Computed values

Ba10CaLa [I4/mmm] by HSE06 (remark: doubtful: the cell and its end members may not have kept one structure) => energy of mixing from Ba5Ca and Ba5La in the P4/mmm structure 2.359 meV/atom